First-principles data

1. ScKO<sub>2</sub> in P6<sub>3</sub>/mmc, no. 194: DFT-r2SCAN minimum Sc–O interatomic distance 2.15 Å, minimum K–O interatomic distance 2.70 Å
2. Ag<sub>4</sub>Mg<sub>3</sub>Ca in P4/mmm, no. 123: DFT-r2SCAN minimum Mg–Ag interatomic distance 2.86 Å, minimum Ca–Ag interatomic distance 3.05 Å
3. YPtGe in P-6m2: DFT-r2SCAN minimum Pt–Ge interatomic distance 2.52 Å, minimum Y–Pt interatomic distance 3.10 Å
4. AlNb<sub>6</sub>Sb in Pm-3, no. 200: DFT-r2SCAN nearest-neighbour Nb–Nb distance 2.55 Å, minimum Nb–Al interatomic distance 2.91 Å, minimum Nb–Sb interatomic distance 2.94 Å